formula, system, method, remark, dopant-induced potential step at the SiO2/Si0.75Ge0.25 interface (positive when SiO2 bands rise relative to Si0.75Ge0.25) [eV]
substitutional La impurity (Ge or Si site) at the SiO2/Si0.75Ge0.25(001) interface, 0.83×10¹⁴ per cm², r2SCAN, includes band bending; an idealized interface; this method failed its lab check, 1.07